Calculated properties

L12 FeNi3 in Pm-3m
functional: DFT (PBEsol)
net moment: 1.19 μB per atom
measured: saturation moment per atom = 1.2 μB (Cu3Au type, 0 K, ordered state)

CrRhGe in Ima2
functional: DFT (PBE)
net moment: 0.00 μB per atom

VS2, nanosheet
functional: PBEsol+U
net moment: 0.33 μB per atom

Li4SbVO6 in C2/c
functional: DFT (r2SCAN)
net moment: 0.17 μB per atom